Calculated properties

When trigonal ordered In₀.₂₅Ga₀.₇₅Te (space group P3m1) (under uniaxial strain of +1.5% in the [11̄00] direction) is calculated with PET-OMat-S+D3(BJ) (machine-learned potential), the average volume per atom is 31 Å³ per atom.
When cubic perovskite SnSrO₃ (under uniaxial strain of -2% in the [111] direction) is calculated with LDA, the electron effective mass m* is 0.18 m₀.
When tetragonal AlInScN₃ (space group I4mm) is calculated with LDA, the electron effective mass m* is 0.28 m₀.
When rhombohedral MoSeTe (space group R3m) is calculated with PBE+D3(BJ), the Voigt–Reuss–Hill shear modulus is 40.13 GPa, the Young's modulus (Voigt–Reuss–Hill average) is 96.34 GPa, the elastic stiffness constant C11 is 160.1 GPa, the elastic stiffness constant C12 is 36.22 GPa and the elastic stiffness constant C13 is 20.36 GPa.
We ran PBE+D3(BJ) on trigonal ordered HfS₀.₅SeTe₀.₅ (space group P3m1) (sheared by +1.12% between the [112̄0] and [0001] axes) (remark: doubtful) and found that its DOS near EF (about ±0.2 eV) is 0.197 states/eV per atom.
We ran HSE06@PBE on orthorhombic Sn₂BiAuO₆ (space group Pmm2) and found that its theoretical min. direct gap is 1.518 eV.
We ran rev-vdW-DF2 on CrTaTe4 (space group P2/m) and found that its average volume per atom is 27 Å³ per atom.
When InAgCs₂Cl₆ double perovskite (space group Fm3̄m) (under uniaxial strain of -1% in the [111] direction) is calculated with PBEsol, the strain energy is 0.309 meV per atom and the uniaxial stress (tension positive) is -0.307 GPa.